formula  space group  functional  formation energy from the elements [eV atom⁻¹]
NiRu2Ir9  P4/mmm  r2SCAN  -0.02
hexagonal CuInMg  P-62m  r2SCAN  -0.10
tetragonal AlHfIr2  I4/mmm  r2SCAN  -1.07
cubic CuPd2Se4  Fd-3m  r2SCAN  -0.30
orthorhombic AgGdRaTe3  Cmcm  r2SCAN+rVV10  -1.46
tetragonal Cu2GaSiY  I4mm  r2SCAN  -0.57
cubic Bi12CoO20  I23  r2SCAN+U  -1.34
CoPtO4  P21/c  r2SCAN+U  -0.83
trigonal As2C2Hf3Ta  P3m1  r2SCAN  -1.01
AgAu4Zn7  P-1  r2SCAN  -0.13
cubic Ga16Pd7Zr6  Fm-3m  r2SCAN  -0.63
trigonal Cu2H6K3Na  P-3m1  r2SCAN  -0.18
monoclinic Eu2Ge2Se5  P21/c  r2SCAN+rVV10  -1.22
orthorhombic ScSiW  Pnma  r2SCAN  -0.57
orthorhombic Ir2ScZr2  Cmcm  r2SCAN  -0.80
trigonal Cl6KLaPu  P-31c  r2SCAN+rVV10  -2.48
orthorhombic ScCm2NbO7  Imma  r2SCAN  -3.47
trigonal AgCl6MnRh  P-31c  r2SCAN+U  -1.06
orthorhombic BaN7Zr5  Cmcm  r2SCAN  -1.74
Mn2Pd8Pt  C2/m  r2SCAN  -0.26
orthorhombic Au2Os2Th5  Cmce  r2SCAN  -0.52
tetragonal As3Ba2O2Sr4  I4/mmm  r2SCAN+rVV10  -1.92
rhombohedral CoCr3Ta2  R-3m  r2SCAN  0.02
hexagonal Cu2La2SiSn  P-6m2  r2SCAN  -0.64
hexagonal BCo6Si2  P-62m  r2SCAN  -0.24
monoclinic MoTa8W2  C2/m  r2SCAN  -0.08
orthorhombic AuCu5Zn2  Pbam  r2SCAN  -0.09
monoclinic CuMn10N8  C2/m  r2SCAN  -0.47
LaRuRhAs2  I-4m2  r2SCAN  -0.94
La3Au4Al2  C2/m  r2SCAN  -0.86
monoclinic Ba2NRhZn  P21/m  r2SCAN+rVV10  -0.47
hexagonal HgMgTh  P-62m  r2SCAN  -0.31